CuAl2 (I4/mcm), Mn-N pair (Mn on Cu's site and interstitial N), θ phase structure, 96-site supercell, 2.98 Å apart, sharing 2 host neighbours, N beside 4 Al | r²SCAN (remark: the functionals find different magnetic states) | magnetic moment on the Mn atom: 2.91 Bohr magnetons | magnetic moment on the N atom: 0.03 Bohr magnetons